[GGA-PBEsol] MgZn₅O₆(101̄0) slab (space group P31m), 9.7 Å thick film: IP = 6.30 eV
[RPBE] Mg2PCl (space group P3m1), (11-20) surface, 11.9 Å film: IP = 4.93 eV
[HSE] WSSe (space group R3m), sheet, 2 layers (remark: doubtful): IP = 6.03 eV
[SCAN] TlGaSeTe (space group R3m), sheet, 1-layer slab (remark: doubtful): IP = 5.23 eV
[PBE+D3(BJ)] Sb₂SeTe₂ (space group R3m), sheet, 2 monolayers (remark: doubtful): IP = 5.26 eV
[PBE+D3] LaSbO₄(010) slab (space group Pbcn), 12.9 Å thick film: IP = 5.08 eV
[HSE06@PBE] SiO₂, (0001) film, approximately 7 Å thick, with Se on the outermost O sites: IP = 7.16 eV
[HSE] MgSnGe₂O₄, sheet (remark: doubtful): IP = 5.76 eV
[GGA-PBE] Mo₂SeS₃ (space group Cm), sheet, 2 monolayers (remark: doubtful): IP = 5.32 eV
[GGA-PBE] InGaSb₂(112̄0) slab (space group P3m1), 9.1 Å thick film: IP = 4.76 eV
[LDA] geikielite (MgTiO3) (space group R-3), (0001) surface, 18.5 Å film: IP = 6.01 eV
[HSE06@PBE] In₄Te₂SeS (space group Pm), sheet, 2 monolayers (remark: doubtful): IP = 5.61 eV
[PBE+D3(BJ)] Ga₂TeSe (space group R3m), sheet, 1-layer slab (remark: doubtful): IP = 5.40 eV
[r²SCAN+D3(BJ)] InGaSe₂ (space group C2/m), sheet, 4 monolayers: IP = 5.56 eV
[GGA-PBEsol] AlB₂N₃(112̄0) slab (space group P3m1), 8.2 Å thick film: IP = 5.32 eV
[GGA-PBE] Ga₅P₂As₃(112̄0) slab (space group R3m), 6.0 Å thick film: IP = 5.17 eV
[GGA-PBEsol] Al₅As₄Sb(100) slab (space group I4̄m2), 8.2 Å thick film: IP = 5.01 eV
[SCAN] anatase-type ZrO2 (space group I41/amd), (001) surface, 13.3 Å film: IP = 6.18 eV
[PBEsol+D3(BJ)] PbHgSeTe (space group P6₃mc), sheet, 1-layer slab (remark: doubtful): IP = 6.00 eV
[GGA-PBE] Ba2LaTaO6 (space group C2/m), (010) surface, 6.1 Å film: IP = 4.17 eV
[LDA] GaAlN₂(112̄0) slab (space group P3m1), 4.7 Å thick film: IP = 5.71 eV
[LDA] TlGaSSe (space group P3m1), sheet, 1 layer (remark: doubtful): IP = 5.02 eV
[HSE06@PBE] zinc-blende GaP (space group F-43m), (110) surface, 15.6 Å film: IP = 5.74 eV [measured: ionisation energy 5.98 eV (single crystal, (110) face, 1x1 surface)]
[HSEsol] As3P (space group R-3m), (10-11) surface, 5.4 Å film: IP = 4.42 eV